Simulation summary

a-CaMgSi2O6, reaction Mg-O + H2O → Mg-OH + H-O of one molecule with one Mg-O bond, at one 1.97 Å bond picked as typical, with the attacked Mg bonded to 6 O, and the leaving O to 1 Si, 1 Mg and 1 Ca at angles of 101° and 129° to the bond by r2SCAN on r2SCAN+rVV10 geometries (remark: barely checked against measurements; a learned potential made the glass; other bonds change too; probably about 0.2 eV too low, to judge by coupled cluster on molecules; the search is unsure in glasses with a metal; includes the molecule's move from another atom, where it may react more easily; the attacked bond doesn't fully break) -> energy barrier relative to the most stable pre-reaction complex at the bond 1.34 eV
bare ruthenium(0001), reaction Ru(EtCp)2 → C14H17Ru* + H* (by C-H scission; Ru(EtCp)2 = bis(ethylcyclopentadienyl)ruthenium) at a full inhibitor layer of benzenethiol (bound by PhSH → C6H5* + S* + ½ H2; 1.9 per nm²), less one molecule per cell,, 1.57 nm² periodic slab, gas held at 10 Pa by transition-state theory on rev-vdW-DF2//r2SCAN+rVV10 (remark: not checked against measurements; an unconfirmed saddle; the inhibitors move aside, over an unknown barrier; with estimated vibrations) -> activation energy for reaction out of the adsorbed state from the Arrhenius equation at 250 °C 1.15 eV, log k (base 10, k in s⁻¹) for the surface reaction from the adsorbed state at 250 °C 2.0, log10 of the reactive uptake coefficient at 250 °C -1.4